First-principles data

compound, symmetry, system, functional, remark, result
amorphous In-Zn oxide (In:Zn = 1:3), -, "Zn atom (bonded to 4 O; 3.31 Å from the defect) at interstitial H (charge -1; as H on metal; nearest metals Zn at 1.7 Å, Zn at 1.7 Å, Zn at 2.9 Å, In at 2.9 Å and Zn at 3.1 Å)", DFT-r2SCAN, "not checked against measurements; a learned potential made the glass; usually not the lowest form at this charge; without the cell's charged background, about 0.2 eV higher per unit of positive charge; with the core hole its sign may differ", initial-state Zn 1s binding-energy shift (relative to its element's mean in the defect-free film) -0.19 eV; initial-state Zn 1s binding-energy shift (relative to the same atom without the defect) -0.02 eV
"H_i defect in amorphous In-Zn oxide, cation ratio In:Zn = 2:1", -, "168-atom cell, configuration 2", DFT-HSE06, "a learned potential made the glass; the activation energy is too high, to judge by measurements", long-range migration barrier from the deepest site (charge +1) 1.36 eV
phosphorus substituted for silicon at the (103)[010] symmetrical tilt grain boundary in C11b-structured WSi2, -, solute coverage of one atom per 1.00 nm², RPBE, not checked against measurements, Rice-Wang change in the work of separation per solute atom (negative if embrittling) (solute at its most stable site on either fracture surface) -0.86 eV
uncovered (0001) face of ruthenium, -, "surface Ru atom (bonded to 9 Ru, and to N of the adsorbate; 0.1 Å above the adsorbate-free surface's top heavy atom; one of 2 alike) beside the adsorbed product of the step SiMe3(NMe2) → SiMe3* + NMe2*, coverage 0.99 × 10¹⁴ cm⁻²", r2SCAN on r2SCAN+rVV10 geometries, the product may have lower forms, "Bader charge of Ru (ground state) 0.13 e; Bader charge of Ru (with the core hole, counting its charge) -0.17 e"
gas-phase reaction ZrF4 + H2S → ZrF3(SH) + HF, -, -, PBE0-D3(BJ), not checked against measurements, reaction enthalpy at 298 K 86.4 kJ/mol; reaction entropy at 298 K and 1 bar 19 J/(mol K)
Al(C2H5)2I/γ-TiAl(110) (Al-terminated), -, -, detailed balance with unit sticking on r2SCAN+rVV10//rev-vdW-DF2, "the same calculation in rev-vdW-DF2 missed its lab check on binding energies; some starts fell apart, so it may be short-lived; the slab's lower magnetic state isn't used", log10 of the desorption rate constant in s⁻¹ (200 °C) 1.6; log10 of the desorption rate constant in s⁻¹ (300 °C) 4.5; log10 of the desorption rate constant in s⁻¹ (400 °C) 6.5
"In-Ga-Zn oxide (amorphous, 2:1:1 metal atomic ratio)", -, "O atom (neighbours In at 2.05 Å (which has 5 O), In at 2.09 Å (6 O), In at 2.29 Å (4 O); 2.26 Å from the defect) at an O vacancy holding one H (charge -1; as H on metal; the missing O was bonded to 3 In and 1 Zn; nearest metals Ga at 1.6 Å, In at 1.7 Å, In at 2.4 Å, Zn at 3.0 Å and In at 3.6 Å)", DFT-r2SCAN, "not checked against measurements; a learned potential made the glass; metals trap two of the electrons, and in HSE06 such forms are almost never as stable as charge +1; without the cell's charged background, about 0.2 eV higher per unit of positive charge; with the core hole its sign may differ", initial-state O 1s binding-energy shift (relative to its element's mean in the defect-free film) -0.61 eV; initial-state O 1s binding-energy shift (relative to the same atom without the defect) -0.83 eV
3C-silicon carbide, No. 216, "substitutional Be on the C site (Be_C), neutral charge state, spin magnetic moment 2 μ_B", PBEsol (partly with r2SCAN force constants) + T-matrix and Boltzmann transport, "the same calculation in r2SCAN missed its lab check; leaves out scattering by the defect's spin or reorientation; may not be converged in the phonon mesh; rough, as it's largely extrapolated to long waves; from a small supercell, whose images affect the defect strongly", lattice thermal conductivity at 300 K (1e21 defects/cm³) 42.4 W/(m K)
uncovered (110) face of tungsten, -, "Cl atom (in C10H9ClHf; bonded to Hf, and to 2 W of the surface) of reacted HfCp2Cl2 (split into C10H9ClHf (on W), H (on W) and Cl (on W)), coverage 0.88 × 10¹⁴ cm⁻²", r2SCAN ΔSCF on r2SCAN+rVV10 geometries, "its lab check passed, but had no case like this; other products may be lower", "core-level Cl 2p3/2 binding energy (from the Fermi level, calibrated to one measured line) 199.44 eV"
amorphous indium gallium zinc oxide (In:Ga:Zn = 2:3:1 in atomic ratio) with interstitial fluorine, -, "fluoride-type F with three In nearest neighbors (2.08, 2.14, 2.63 Å), defect in the -1 state", DFT-r2SCAN, a learned potential made the glass, "highest harmonic wavenumber of the defect's atoms, with the host held 449 cm-1; Bader charge of that F -0.80 e"
nickel monoaluminide, No. 221, substitutional Ti on the Al site (Ti_Al), RPBE on r2SCAN geometries, not checked against measurements, solution energy (against bulk Ti and bulk Al) 0.37 eV
"methylated a-SiO2 slab modeling SiOCH, bearing 2.8 Si-CH3 groups and 1.4 OH groups per nm²", -, "reaction O-H* + Si3H8 → O-SiH(SiH3)2* + H2, at a gas pressure of 10 Pa, in a 1.45 nm² simulation cell", transition-state theory on r2SCAN+rVV10, not checked against measurements; one patch of a glass that a learned potential made; the slab may have a lower form, log10 of the prefactor of desorption of the gaseous product in s⁻¹ (250 °C) 12.5; log10 of the rate constant of desorption of the gaseous product in s⁻¹ (250 °C) 12.9